Simulation summary

Compound & Symmetry & Functional & Result \\
\hline
bismuth selenochloride (BiSeCl) & Pnma & r2SCAN+rVV10 & density of states effective mass for electrons 1.6 m₀; effective density of states at the conduction band edge at 300 K 5e+19 cm⁻³; energy offset of the second conduction band from the first 0.00 eV; hole effective mass m$_{p}$* 2.4 m₀; density of states effective mass of holes 6.6 m₀; effective density of states in the valence band at 300 K 4.2e+20 cm⁻³ \\
Sr5Si2As6 & Pbam & r2SCAN+rVV10 & density of states effective mass for electrons 0.25 m₀; effective density of states at the conduction band edge at 300 K 3.2e+18 cm⁻³; energy offset of the second conduction band from the first 0.18 eV; hole effective mass m$_{p}$* 0.52 m₀; density of states effective mass of holes 2.4 m₀; effective density of states in the valence band at 300 K 9.5e+19 cm⁻³ \\
CsNiGaF$_{6}$ & Imma & r2SCAN+U & density of states effective mass for electrons 0.91 m₀; effective density of states at the conduction band edge at 300 K 2.2e+19 cm⁻³; separation between the lowest conduction band and the next one of the same spin 0.12 eV; hole effective mass m$_{p}$* 5.1 m₀; density of states effective mass of holes 11 m₀; effective density of states in the valence band at 300 K 9.4e+20 cm⁻³ \\
BaSbAsO$_{6}$ & P312 & DFT (r2SCAN) & density of states effective mass for electrons 0.46 m₀; effective density of states at the conduction band edge at 300 K 7.8e+18 cm⁻³; energy offset of the second conduction band from the first 2.20 eV; hole effective mass m$_{p}$* 5.1 m₀; density of states effective mass of holes 17 m₀; effective density of states in the valence band at 300 K 1.7e+21 cm⁻³ \\